Computed values

Q: What does HSE06 give for ordered Ta0.5Nb0.5Mo6 (R-3, #148)?
A: The electronic density of states near the Fermi level (within about 0.4 eV) is 0.412 states/eV per atom.

Q: What does PBEsol give for InPd2Pt3 (Fddd, #70) (at 5 GPa)?
A: The electronic density of states near the Fermi level (within about 0.4 eV) is 0.809 states/eV per atom.

Task: estimate the PBEsol result for AuNi2Pd9 (P4/mmm, #123) (at 3 GPa).
Answer: electronic density of states near the Fermi level (within about 0.4 eV) 1.480 states/eV per atom, spin polarisation of the electronic states near the Fermi level -31.61 %, largest atomic spin magnetic moment 0.816 μ_B, MCA energy (positive for easy-axis anisotropy) 0.003 meV/atom, uniaxial magnetocrystalline anisotropy constant Ku (positive for easy axis) 0.039 MJ/m³ and atomic orbital magnetic moment (most magnetic element) 0.103 μ_B

Task: estimate the r2SCAN result for SnAlCo (Pnma, #62) (constrained to the CoAlGe lattice).
Answer: electronic density of states near the Fermi level (within about 0.4 eV) 0.471 states/eV per atom

Q: What does OFR2 give for Re2Ca3O7 (I4/mmm, #139)?
A: The electronic density of states near the Fermi level (within about 0.4 eV) is 0.398 states/eV per atom.

Task: estimate the PBEsol result for BiLa4As2Te (Imma, #74).
Answer: electronic density of states near the Fermi level (within about 0.4 eV) 0.325 states/eV per atom and total-energy difference E − E(ordered P2/m) 30.48 meV/atom

Task: estimate the r2SCAN+SOC result for C18H12AgS12 (P-1).
Answer: electronic density of states near the Fermi level (within about 0.4 eV) 0.132 states/eV per atom

Q: What does PBEsol give for Ag3Rh3Ir6Al4 (Cm) (at 8 GPa)?
A: The electronic density of states near the Fermi level (within about 0.4 eV) is 0.830 states/eV per atom.

Task: estimate the r2SCAN result for InCuPd (P-6m2, #187) (constrained to the AgCuIn lattice).
Answer: electronic density of states near the Fermi level (within about 0.4 eV) 0.347 states/eV per atom

Q: What does PBEsol give for Ni4VHf (Pmmn, #59) (constrained to the VMoNi4 lattice)?
A: The electronic density of states near the Fermi level (within about 0.4 eV) is 0.827 states/eV per atom.

Task: estimate the LDA result for WTaS2Te2 (P3m1, #156) ((0001) in-plane biaxial strain of -3.6%) (remark: doubtful: the average over energy may be far from the value at the Fermi level itself, and can even change the other way).
Answer: electronic density of states near the Fermi level (within about 0.4 eV) 0.510 states/eV per atom

Q: What does WC give for NbSi (Cmmm, #65)?
A: The electronic density of states near the Fermi level (within about 0.4 eV) is 0.527 states/eV per atom.